First-principles data

With PBEsol, we obtain for Ga₅InP₃Sb₃ (P3m1, no. 156) an elastic constant C44 of 28.42 GPa, a Poisson's ratio (Hill average) of 0.283, a Vickers hardness (empirical estimate) of 4.571 GPa, a longitudinal speed of sound in a polycrystal of 4.434 km/s, a transverse speed of sound in a polycrystal of 2.441 km/s and an elastic Debye temperature of 276.6 K.

Calculations on CdS₃Zn₂ (I-4m2, no. 119) with PET-OMAD-S (machine-learned potential) yield an elastic constant C44 of 36.94 GPa, a Poisson's ratio (Hill average) of 0.329, a longitudinal speed of sound in a polycrystal of 4.854 km/s, a transverse speed of sound in a polycrystal of 2.450 km/s and an elastic Debye temperature of 296.8 K.

Calculations on Ca2LaAl9 (R-3m) with PET-OMat-S (machine-learned potential) yield an elastic constant C44 of 35.16 GPa, a Poisson's ratio (Hill average) of 0.249, a longitudinal speed of sound in a polycrystal of 6.159 km/s, a transverse speed of sound in a polycrystal of 3.562 km/s and an elastic Debye temperature of 428.8 K.

Calculations on CaPdCuGa (R3m) with PET-OMAD-S (machine-learned potential) yield an elastic constant C44 of 15.48 GPa, a Poisson's ratio (Hill average) of 0.294, a longitudinal speed of sound in a polycrystal of 3.767 km/s, a transverse speed of sound in a polycrystal of 2.033 km/s and an elastic Debye temperature of 252.5 K.

With PET-MAD-S 1.6 (machine-learned potential), we obtain for CaKSb (P4/nmm, no. 129) an elastic constant C44 of 7.69 GPa, a Poisson's ratio (Hill average) of 0.264, a longitudinal speed of sound in a polycrystal of 3.456 km/s, a transverse speed of sound in a polycrystal of 1.958 km/s and an elastic Debye temperature of 191.4 K.

Calculations on Hg₂MgTe₆Zn₃ (P3m1, no. 156) with PET-OMAD-S+D3(BJ) (machine-learned potential) yield an elastic constant C44 of 11.04 GPa, a Poisson's ratio (Hill average) of 0.366, a longitudinal speed of sound in a polycrystal of 3.203 km/s, a transverse speed of sound in a polycrystal of 1.470 km/s and an elastic Debye temperature of 159.0 K.

Calculations on As₇Ga₅In₂ (I-4m2, no. 119) with PET-OMAD-S (machine-learned potential) yield an elastic constant C44 of 41.24 GPa, a Poisson's ratio (Hill average) of 0.278, a Vickers hardness (empirical estimate) of 4.733 GPa, a longitudinal speed of sound in a polycrystal of 4.348 km/s, a transverse speed of sound in a polycrystal of 2.410 km/s and an elastic Debye temperature of 276.2 K.

With SevenNet-0 (machine-learned potential), we obtain for AgPt₅Ta₂ (P4/mmm, no. 123) an elastic constant C44 of 71.28 GPa, a Poisson's ratio (Hill average) of 0.412, a longitudinal speed of sound in a polycrystal of 4.098 km/s, a transverse speed of sound in a polycrystal of 1.584 km/s and an elastic Debye temperature of 211.8 K.

Calculations on Cd₂Hg₂Se₃Te (R3m, no. 160) with PBEsol yield an elastic constant C44 of 12.38 GPa, a Poisson's ratio (Hill average) of 0.366, a longitudinal speed of sound in a polycrystal of 3.129 km/s, a transverse speed of sound in a polycrystal of 1.438 km/s and an elastic Debye temperature of 155.4 K.

With PET-MAD-S 1.6 (machine-learned potential), we obtain for GeNb₂Si₇W₂ (I4mm, no. 107) an elastic constant C44 of 184.1 GPa, a Poisson's ratio (Hill average) of 0.154, a longitudinal speed of sound in a polycrystal of 6.916 km/s, a transverse speed of sound in a polycrystal of 4.423 km/s and an elastic Debye temperature of 599.3 K.

Calculations on Cd₃HgSe₇Zn₃ (R3m, no. 160) with Stillinger-Weber (force field) yield an elastic constant C44 of 23.02 GPa, a Poisson's ratio (Hill average) of 0.294, a longitudinal speed of sound in a polycrystal of 4.014 km/s, a transverse speed of sound in a polycrystal of 2.166 km/s and an elastic Debye temperature of 244.6 K.

Calculations on MgCuP (F-43m) with PBEsol yield an elastic constant C44 of 41.08 GPa, a Poisson's ratio (Hill average) of 0.299, a longitudinal speed of sound in a polycrystal of 5.903 km/s, a transverse speed of sound in a polycrystal of 3.159 km/s and an elastic Debye temperature of 416.7 K.

With HSE06+D3(BJ), we obtain for SSe₃TiZr (P3m1, no. 156) an elastic constant C44 of 9.05 GPa and a Poisson's ratio (Hill average) of 0.286.

With PET-OMAD-S (machine-learned potential), we obtain for Cd5SSe2Te2 (R3m) an elastic constant C44 of 33.46 GPa, a Poisson's ratio (Hill average) of 0.315, a longitudinal speed of sound in a polycrystal of 3.700 km/s, a transverse speed of sound in a polycrystal of 1.925 km/s and an elastic Debye temperature of 223.7 K.

Calculations on BaFScTe₂ (P4/mmm, no. 123) with PBEsol yield an elastic constant C44 of 26.11 GPa, a Poisson's ratio (Hill average) of 0.252, a longitudinal speed of sound in a polycrystal of 4.212 km/s, a transverse speed of sound in a polycrystal of 2.426 km/s and an elastic Debye temperature of 266.2 K.

Calculations on C₂HfTi (P4/mmm, no. 123) with PET-OMAD-S (machine-learned potential) yield an elastic constant C44 of 131.4 GPa, a Poisson's ratio (Hill average) of 0.235, a longitudinal speed of sound in a polycrystal of 7.041 km/s, a transverse speed of sound in a polycrystal of 4.144 km/s and an elastic Debye temperature of 611.6 K.